Task: estimate the HSE06-D3(BJ)//r2SCAN+rVV10 result for imidazole adsorbed on a-SiO$_{2}$ with an OH site density of 4.1 sites/nm² (1.45 nm² surface unit cell) (remark: not checked against measurements; one patch of a glass that a learned potential made; the slab has a lower form).
Answer: molecular adsorption energy (negative if bound) -1.36 eV